First-principles data

When InAuSc (P-62m) is calculated with PET-OMat-S (machine-learned potential) (remark: without LO-TO splitting), the highest Γ-point phonon frequency is 200 cm^-1.